DFT results

Formula & Case & Theory & Remark & TS energy relative to separated reactants [eV] & Activation energy from the adsorbed state [eV] & Change in transition-state energy due to the inhibitor (inhibited − uninhibited, most favorable site on each) [eV] & Adsorbed-product state energy with respect to the isolated reactants [eV] \\
\hline
amorphous SiO$_{2}$ with 4.1 OH per 100 Å² of surface & reaction O-H* + Ru(chd)(CO)3 → O-Ru(CO)3(chd·H)* (Ru(chd)(CO)3 = tricarbonyl(1,3-cyclohexadiene)ruthenium) at a full inhibitor layer of (dimethylamino)trimethylsilane (bound by SiMe3(NMe2) + H* → SiC3H9* + C2H7N; 2.8 per nm²), less one molecule per cell,, 1.45 nm² cell & rev-vdW-DF2//r2SCAN+rVV10 & not checked against measurements; one patch of a glass that a learned potential made; the slab has a lower form & 1.42 & 2.00 & 1.47 & 0.22 \\